First-principles data

An In atom (bonded to 4 O at 2.05 to 2.14 Å) in amorphous In-Ga-Zn-O (In:Ga:Zn = 2:3:1) (defect-free quenched configuration #1) was studied in HSE06 on r2SCAN geometries (remark: such values missed their lab check, which had only other elements; a learned potential made the glass; the sign means little, as η is near 1), where its quadrupole coupling C_Q of ¹¹⁵In equals -205 MHz.

the aqueous cleavage of the Si-O bond of Si(CH=CH2)(OH)2-OSiH3 (a cluster model of a low-k film or a silane's monolayer) by OH⁻ (extra explicit waters: 3, etchant: 1 M, mechanism: associative) was studied in PBE0-D3(BJ)/SMD//B3LYP-D4 (remark: this method missed its lab check; the change with temperature is unreliable), where its log10 of the Eyring rate per bond in s⁻¹ (80 °C, 1 mol/L of etchant) equals 3.7.

Within transition-state theory on ωB97M-V//r2SCAN+rVV10, Hf(NO3)4 adsorbed on amorphous WO3 with 4.1 OH per nm² (a model of tungsten's native oxide) (1.46 nm² cell, gas at 10 Pa) (remark: not checked against measurements; one patch of a glass that a learned potential made) is found to have a log10 of the equilibrium fractional coverage by the intact molecule, ignoring reactions (250 °C) of -2.5.

The band of the skeletal bend at Si bonded to C, two O and Si (mixed with the skeletal bend at Si bonded to four Si; the higher in wavenumber of 2 such; one mode per cell) at the reacting site after the step Si-H* + Si(nPr)(OMe)3 → Si-Si(nPr)(OMe)2* + MeOH on Si(100)-(2×1), with one H on each dimer atom (1.2 nm² cell) was studied in r2SCAN+rVV10 (remark: the product may have lower forms), where its share of the named motion in the band equals 45 %.

Within RPBE//rev-vdW-DF2, the reaction Rh(acac)(cod)* → Rh(cod)* + acac* on Rh(111) precovered with 0.6 acac per nm² (1.57 nm² cell, acac: acetylacetonate, cod: 1,5-cyclooctadiene) (remark: DFT didn't follow the whole path; the reactant is unbound in this method, so this means little) is found to have an activation barrier from the adsorbed reactant of 0.20 eV.

the loss of NO from Ir(CO)₂(NO) to give Ir(CO)₂ in the gas phase was studied in r2SCAN-D4//ωB97X-D3(BJ) (remark: not checked against measurements), where its bond dissociation energy at 0 K equals 2.59 eV.

The N_O-N_O associate in monoclinic ZrO₂ (charge +4, at a 3-fold site of O, C1 symmetry, local vibrational mode: the only one, mainly a stretch of N-N) was studied in r²SCAN (remark: its lab check passed, but had no case like this), where its harmonic wavenumber equals 2264 cm-1 and its harmonic wavenumber (¹⁵N in place of ¹⁴N at both of the defect's N) equals 2188 cm-1.

Within PBE0-D3(BJ)/SMD//B3LYP-D4, the aqueous reaction HF + H2F2O2Si2 (SMILES F[Si]1(F)O[SiH2]O1) → SiF3(OSiH2OH) (1 M undissociated species in pure water, implicit solvent only) (remark: checked against only a few measurements; the continuum hydrates HF too weakly) is found to have a Gibbs energy of reaction at 25 °C of -125.5 kJ/mol.

Within scalar-relativistic r2SCAN, the isolated neutral Co–Tc diatomic system (lowest electronic state found, classical scattering, repulsive part of the potential, vs. center-of-mass energy) (remark: not checked against measurements) is found to have a momentum-transfer cross section (at 100 eV) of 3.61 Å², a momentum-transfer cross section (at 300 eV) of 2.36 Å², a momentum-transfer cross section (at 1000 eV) of 1.36 Å² and a momentum-transfer cross section (at 3000 eV) of 0.733 Å².

A Zn atom (neighbours O at 1.83, 1.89 and 2.00 Å; H at 1.69 Å; nearest metal Zn at 2.65 Å; 1.69 Å from the defect) at an O vacancy holding two H (charge +1; as two H on metals; the missing O was bonded to 2 In, 1 Ga and 1 Zn; nearest metals In at 2.1 Å, In at 2.1 Å, Ga at 2.3 Å, Zn at 2.8 Å and Ga at 3.3 Å) in amorphous In-Ga-Zn-O (In:Ga:Zn = 3:1:2) was studied in r²SCAN (remark: a learned potential made the glass; this form is never the stable one in HSE06), where its net s spin on the atom (in its PAW sphere) equals -0.014 electrons, its net p spin on the atom (in its PAW sphere) equals 0.017 electrons and its net d spin on the atom (in its PAW sphere) equals 0.090 electrons.

ion-pair dissociation of gaseous Au(CO) into Au⁻ and CO⁺ by electron impact was studied in B2GP-PLYP-D3(BJ)//ωB97X-D3(BJ) (remark: not checked against measurements), where its thermochemical threshold energy at 0 K equals 12.52 eV.

wurtzite AlN with 4.17% Mg and 4.17% Si on the cation sublattice (cell and ions relaxed to zero stress, single Al₄₄Mg₂Si₂N₄₈ SQS cell) was studied in GGA-PBEsol (remark: not checked against measurements), where its lattice constant a equals 3.115 Å and its lattice constant c equals 4.987 Å.

layer of Al adatoms on the (0001) surface of Co (lateral cell area: 0.85 nm²) was studied in r2SCAN+rVV10//rev-vdW-DF2 (remark: not checked against measurements), where its mean formation energy per adsorbate (1.2 per nm², against Al(s)) equals 0.01 eV.

One Xe atom in H-free amorphous silicon oxycarbide with 9 at.% C (Si₄₂C₁₀O₆₄ model) (most favorable site in one cell, center to nearest glass atom 3.43 Å before insertion, shortest contact after insertion 3.47 Å for Xe–O, no thermal motion) was studied in r2SCAN+rVV10 (remark: the glass is a bond-switching model), where its harmonic wavenumber of the guest with the glass held still (highest mode) equals 60 cm-1, its harmonic wavenumber of the guest with the glass held still (2nd highest mode) equals 30 cm-1 and its harmonic wavenumber of the guest with the glass held still (3rd highest mode) equals 20 cm-1.

the first transition state in the aqueous cleavage of the Si-O bond of SiH3-OH by H3PO4 (3 further explicit waters, etchant at 1 mol/L, associative path; at this point: Si-O forms and 2 H transfers) was studied in B3LYP-D4/C-PCM, where its Si-O distance (bond to the leaving group) equals 1.793 Å, its magnitude of the imaginary frequency equals 407 cm-1, its Si-O distance (forming bond) equals 2.050 Å and its angle between the forming bond and the bond to the leaving group equals 174 degrees.

A Zn atom (bonded to 4 O at 1.98 to 2.09 Å) in amorphous Ga-Zn-O with Ga:Zn = 1:1 (defect-free quenched configuration #1) was studied in LAK on r2SCAN geometries (remark: such values missed their lab check; a learned potential made the glass), where its quadrupole coupling C_Q of ⁶⁷Zn equals 7.4 MHz.

the third transition state in the aqueous oxidation of the In-N bond of In(OH)2(H2O)-NH2 (a cluster model of InN) by Br2 (3 further explicit waters, etchant at 1 mol/L, multistep oxidation; at this point: In-Br forms) was studied in ωB97M-V/SMD//B3LYP-D4, where its In-N Wiberg bond order (bond to the leaving group) equals 0.29, its intrinsic atomic orbital charge on the central In equals 1.50 e, its intrinsic atomic orbital charge on the leaving N equals -0.69 e and its In-Br Wiberg bond order (forming bond) equals 0.22.

the isolated neutral Pd–Lu diatomic system (lowest-lying state found, measured from the free-atom dissociation limit) was studied in scalar-relativistic CCSD(T) (remark: not checked against measurements), where its interaction energy (0.45 Å apart) equals 5140.4 eV, its interaction energy (0.9 Å apart) equals 366.3 eV, its interaction energy (1 Å apart) equals 218.8 eV, its interaction energy (1.1 Å apart) equals 133.1 eV, its interaction energy (1.2 Å apart) equals 81.65 eV and its interaction energy (1.3 Å apart) equals 49.93 eV.

Within GGA-PBEsol, the band of the N-H stretch of weakly hydrogen-bonded NH bonded to three Ga (6 modes per cell) on GaN(101̄0) with NH₂ and H coadsorbed one per site on all first-layer Ga and N atoms respectively (A_cell = 1.0 nm²) is found to have a mean length of the stretching bonds of 1.040 Å.

one Ag atom on free-standing graphene with a N-substituted C monovacancy (3 N atoms replacing the rim atoms) (TS for passing through the sheet) was studied in r2SCAN+rVV10, where its distance from the sheet's mid-plane equals 0.02 Å, its Bader charge of Ag equals 0.77 e, its Hirshfeld moment of Ag equals 0.00 μB, its net spin moment equals 0 μB, its shortest Ag-N distance equals 1.92 Å and its shortest Ag-C distance equals 2.30 Å.

the aqueous cleavage of the Si-N bond of Si(NHSiH3)(OSiH3)(OH)-NHSiH3 (a cluster model of silicon oxynitride) by F⁻ (3 further explicit waters, etchant at 1 mol/L, associative path) was studied in ωB97M-V/SMD//B3LYP-D4 (remark: this method missed its lab check), where its electronic energy of the product complex relative to the separated reactants equals -83.7 kJ/mol.

solid Ti(C5Me5)(C3H3N2)Cl2 (C3H3N2 has SMILES c1cn[n-]c1) (molecular solid, space group: P21/c, formula units per primitive cell: 4) was studied in rev-vdW-DF2, where its mean Ti-Cl bond length equals 2.304 Å, its mean Ti-N bond length equals 2.048 Å, its mean Ti-C bond length equals 2.372 Å, its shortest intermolecular C-H contact equals 2.64 Å, its shortest intermolecular Cl-H contact equals 2.78 Å and its shortest intermolecular N-H contact equals 2.68 Å.

The reaction O-H* + HfCp(NMe2)3 → O-Hf(C5H5)(NMe2)2* + HNMe2 (HfCp(NMe2)3 = (cyclopentadienyl)tris(dimethylamido)hafnium) at a full inhibitor layer of 2,2,6,6-tetramethyl-3,5-heptanedione (enol) (bound by Hthd + OH* → C11H19O2* + H2O; 1.4 per nm²) on amorphous SiO2 with 4.1 OH per nm² (1.45 nm² cell, gas at 10 Pa) was studied in transition-state theory on HSE06-D3(BJ)//r2SCAN+rVV10 (remark: not checked against measurements; one patch of a glass that a learned potential made; the reference layer relaxed to a lower form; the slab has a lower form; with estimated vibrations), where its log10 of the net rate per site in s⁻¹, ignoring competing reactions (150 °C) equals -13.0, its log10 of the net rate per site in s⁻¹, ignoring competing reactions (250 °C) equals -11.6 and its log10 of the net rate per site in s⁻¹, ignoring competing reactions (350 °C) equals -10.7.

HF + SiH(SiH₃)₂(OSiH₃) → SiF(SiH₃)₂(OSiH₃) + H₂ (in water) (1 M undissociated species in pure water, implicit solvent only) was studied in r2SCAN-D4/SMD//B3LYP-D4 (remark: checked against only a few measurements; the continuum hydrates HF too weakly), where its Gibbs energy of reaction at 25 °C equals -110.8 kJ/mol.